{"compound": "Cu on Ru's site in amorphous Ru46W28N26", "system": "mean over sites", "method": "DFT-r2SCAN", "remark": "not checked against measurements; a learned potential made the glass; only 2 sites gave a value; sites were chosen for an easy hop of the host's atom", "defect-pair binding energy with a neighbouring V_Ru (positive: attractive, negative: repulsive) [eV]": 0.20}
{"compound": "gas-phase dissociative ionization e⁻ + BCl3(NCMe) → BCl3⁺ + MeCN + 2 e⁻", "system": "NCMe: acetonitrile", "method": "r2SCAN-D4//ωB97X-D3(BJ)", "remark": "not checked against measurements", "0 K thermochemical limit for the reaction [eV]": 11.48}
{"compound": "gas-phase dissociation ScCl3(NCMe) → ScCl2(NCMe) + Cl", "system": "NCMe: acetonitrile", "method": "r2SCAN-D4//ωB97X-D3(BJ)", "remark": "not checked against measurements", "BDE at 0 K [eV]": 4.83}
{"compound": "the reaction Rh(C2H5)(PF3)2* → Rh(PF3)2* + C2H5* on Al/Rh-terminated RhAl(110)", "method": "r2SCAN+rVV10//rev-vdW-DF2", "remark": "this method puts whole depositions too far uphill", "ΔrE for separately adsorbed species [eV]": -0.37}